Task: estimate the SevenNet-l3i5 (machine-learned potential) result for orthorhombic Cs4Ag3AuO4 (Fmm2).
Answer: cell volume per atom 29 Å^3/atom

Q: What does PET-MAD-S 1.6+D3(BJ) (machine-learned potential) give for Zn5Se2Te3 (R3m)?
A: The cell volume per atom is 26 Å^3/atom.

Task: estimate the DFT-PBEsol result for Ba2SnRuO6 (P4/mmm).
Answer: cell volume per atom 13 Å^3/atom

Q: What does DFT-PBEsol give for cubic CsRbSnI6 (F-43m)?
A: The cell volume per atom is 42 Å^3/atom.